First-principles data

Formula, Space group, System, Theory, Remark, Result
amorphous oxide with a metal composition of In:Ga:Zn = 2:3:1, -, "O atom (neighbours Zn at 1.95 Å (which has 5 O), In at 2.10 Å (6 O), In at 2.22 Å (5 O), In at 2.35 Å (6 O); 2.48 Å from the defect) at interstitial H (charge -1; as H on metal; nearest metals In at 1.9 Å, In at 2.0 Å, Ga at 3.0 Å, Ga at 3.2 Å and In at 3.4 Å)", HSE06 on r²SCAN geometries, such values missed their lab check; a learned potential made the glass; the structure isn't a minimum in HSE06; usually not the lowest form at this charge, ¹⁷O C_Q -1.54 MHz; electric-field-gradient (EFG) asymmetry η 0.07
2H-aluminum nitride, -, "(Be_Al + Hᵢ) complex, total spin moment of 1 μB in the -1 charge state and 0 μB in the -2 charge state", r²SCAN + one-dimensional multiphonon theory with HSE06 coupling, "one charge is never the lowest (negative U); the pair isn't bound at some charges; such values missed their lab check badly, and real capture can be far faster", "direct multiphonon electron capture cross-section at 300 K, charge state -1 5e-18 cm²"
zirconium silicate, I4₁/amd, "Y_Zr, charge +1, spin 1, about C1 symmetry, nucleus: O with 1 Si at 1.66 Å and 2 Zr at 2.22 to 2.28 Å, 2.45 Å from the atom with the most spin", HSE06, -, a_iso(¹⁷O) -19.6 MHz; electron–nuclear dipolar coupling constant T for ¹⁷O (A∥ = A_iso + 2T) -24.0 MHz; quadrupolar coupling constant χ of oxygen-17 3.83 MHz; EFG asymmetry (Vxx − Vyy)/Vzz 0.82; atomic spin population (Voronoi partitioning) 0.290 electrons; s-orbital spin population in the atom's PAW sphere 0.007 electrons
the reaction CH2C(CH)CH2* → CH2C(CH)CH* + H* on Al/Ru-terminated RuAl(110), -, -, r²SCAN+rVV10//rev-vdW-DF2, not checked against measurements; the slab's lower magnetic state isn't used, ΔrE for separately adsorbed species -0.03 eV